PET-OMAD-S (machine-learned potential) run on Mg3Sn3TaZn3Zr2 (P-1), ordering with P-1 symmetry, 44% of pairs unlike finished: energy difference ΔE with respect to the P-1 arrangement having 67% dissimilar-atom pairs = -6.189 meV per atom
MACE-MPA-0 (machine-learned potential) run on AgCu2O4 (P2/m) finished: energy difference ΔE with respect to the P-1 arrangement having 67% dissimilar-atom pairs = 25.76 meV per atom